Within DD-r²SCAN, a Mo interstitial in monoclinic hafnium(IV) oxide [P2₁/c, no. 14] (net spin 2 μB at charge +2 and 1 μB at charge +1, in a metastable form at charge +1) (remark: the host also self-traps holes; such values missed their lab check) is found to have a spectral width of the emission at T = 0 K (h⁺ capture, initial q = +1) of 0.50 eV.